At the r2SCAN+SOC level, hexagonal CaIrO3 in P6_322, hexagonal (4 GPa) shows a DOS within ~0.2 eV of E_F of 0.341 states/eV per atom.
At the TM level, cubic NbMnRuGa in F-43m, cubic shows a DOS within ~0.2 eV of E_F of 0.832 states/eV per atom, a mean Fermi speed of 2.063 10⁵ m/s, a spin polarization near E_F of -89.95 % and a maximum local spin moment of 1.015 μ_B.
At the PBEsol level, rhombohedral Ti2Co3Cu2 in R3m, rhombohedral shows a DOS within ~0.2 eV of E_F of 1.168 states/eV per atom, a spin polarization near E_F of -20.36 % and a maximum local spin moment of 1.623 μ_B.
According to BLYP, tetragonal Ca6Mg2CN in P4/mmm, tetragonal (0.5 GPa) has a DOS within ~0.2 eV of E_F of 0.918 states/eV per atom.
According to r2SCAN+D3(BJ), tetragonal MnFeSe2 in P-4m2, tetragonal has a DOS within ~0.2 eV of E_F of 0.474 states/eV per atom, a mean Fermi speed of 3.649 10⁵ m/s, a spin polarization near E_F of 0.93 % and a maximum local spin moment of 2.773 μ_B.
At the r2SCAN level, hcp Cu in P6_3/mmc, hexagonal (biaxially strained by +4.5% in the (0001) plane, cell otherwise fixed) shows a DOS within ~0.2 eV of E_F of 0.317 states/eV per atom, a mean Fermi speed of 10.00 10⁵ m/s, a strain energy of 45.98 meV/atom and a mean in-plane stress (negative in compression) of 12.88 GPa.
At the r2SCAN level, tetragonal Cr3HfCN3 in P4/mmm, tetragonal shows a DOS within ~0.2 eV of E_F of 0.201 states/eV per atom, a spin polarization near E_F of 40.32 % and a maximum local spin moment of 2.678 μ_B.
According to PBEsol, tetragonal LaFe2Zn2C in P4/mmm, tetragonal has a DOS within ~0.2 eV of E_F of 0.759 states/eV per atom, a spin polarization near E_F of -14.21 % and a maximum local spin moment of 0.119 μ_B.
According to TM, rhombohedral LuRbO2 in R-3m, rhombohedral (at the lattice parameters of LuAuO2) has a DOS within ~0.2 eV of E_F of 0.197 states/eV per atom and a mean Fermi speed of 1.438 10⁵ m/s.
At the HSE06 level, TaAg5 in C2/m shows a DOS within ~0.2 eV of E_F of 0.358 states/eV per atom.
According to LDA, monoclinic Ca4Ni4Cd in C2/m, monoclinic (at the lattice parameters of Ca4Ni4Ga) has a DOS within ~0.2 eV of E_F of 0.508 states/eV per atom.
At the MGGAC level, tetragonal La3YIn4 in P4/mmm, tetragonal shows a DOS within ~0.2 eV of E_F of 0.335 states/eV per atom.
At the HSE12 level, rhombohedral HfTi2Cr2N5 in R3m, rhombohedral (+0.8% isotropic strain within the (0001) plane) shows a DOS within ~0.2 eV of E_F of 0.137 states/eV per atom, a spin polarization near E_F of -18.34 %, a maximum local spin moment of 2.618 μ_B, a strain energy of 2.328 meV/atom and a mean in-plane stress (negative in compression) of 4.721 GPa.
At the optB86b-vdW level, tetragonal Ni3Ga in I4/mmm, tetragonal (+1.5% [110] uniaxial strain) (remark: doubtful: the average over energy may be far from the value at the Fermi level itself, and can even change the other way) shows a DOS within ~0.2 eV of E_F of 1.216 states/eV per atom.
At the HSE06 level, rhombohedral Sc4Ir3 in R-3m, rhombohedral shows a DOS within ~0.2 eV of E_F of 0.545 states/eV per atom.
At the rSCAN level, cubic Ba2WInO6 in Fm-3m, cubic (at the lattice parameters of Ba2WAlO6) shows a DOS within ~0.2 eV of E_F of 0.709 states/eV per atom.
According to r2SCAN+rVV10, Hf4Mn in I4/m has a DOS within ~0.2 eV of E_F of 0.841 states/eV per atom.
At the HSE06 level, δ-TaN (2.5 GPa) shows a DOS within ~0.2 eV of E_F of 0.308 states/eV per atom and a mean Fermi speed of 12.14 10⁵ m/s.
According to mBEEF, hexagonal Mg4Pt2GaPb in P-6m2, hexagonal (at the lattice parameters of Mg4Pt2GaGe) has a DOS within ~0.2 eV of E_F of 0.153 states/eV per atom.
According to LDA, tetragonal TaAg in P4/mmm, tetragonal has a DOS within ~0.2 eV of E_F of 0.917 states/eV per atom and a mean Fermi speed of 5.279 10⁵ m/s.
According to r2SCAN, NpPt in Cmcm (+2% biaxial strain in the (001) plane) has a DOS within ~0.2 eV of E_F of 0.899 states/eV per atom, a mean Fermi speed of 3.816 10⁵ m/s, a spin polarization near E_F of 36.57 %, a maximum local spin moment of 3.682 μ_B, a strain energy of 4.729 meV/atom and a mean in-plane stress (negative in compression) of 1.632 GPa.
At the LDA level, trigonal V2TeSe6 in P-31m, trigonal (at the lattice parameters of Sn2TeSe6) shows a DOS within ~0.2 eV of E_F of 1.154 states/eV per atom, a spin polarization near E_F of 92.39 % and a maximum local spin moment of 1.235 μ_B.
At the LDA level, cubic DyPtPb in F-43m, cubic (at the lattice parameters of DyAuPb) shows a DOS within ~0.2 eV of E_F of 5.966 states/eV per atom, a mean Fermi speed of 0.524 10⁵ m/s, a spin polarization near E_F of -83.13 % and a maximum local spin moment of 4.751 μ_B.
At the HSE06 level, YNi2In in P63/mmc shows a DOS within ~0.2 eV of E_F of 0.479 states/eV per atom.